At the r2SCAN+rVV10 level, gallium monosulfide (GaS) (space group C2/m) (T = 600 K) shows a median speed (heat carriers along the best direction) of 1.8 km/s and a median lifetime (heat carriers along the best direction) of 11 ps.
At the r2SCAN+U+rVV10 level, Cs4Mn3Cl10 (space group I4/mmm) (at 300 K) shows a median speed (heat carriers along the worst direction) of 1.1 km/s and a median lifetime (heat carriers along the worst direction) of 17 ps.
At the r2SCAN+rVV10 level, InAlS3 (indium aluminum sulfide) (space group Cmc21) (T = 300 K) shows a median speed (heat carriers along the worst direction) of 1.7 km/s and a median lifetime (heat carriers along the worst direction) of 61 ps.
According to r²SCAN, C49 HfSi2 (space group Cmcm) (at 600 K) has a median speed (heat carriers along the best direction) of 2.4 km/s and a median lifetime (heat carriers along the best direction) of 8.0 ps.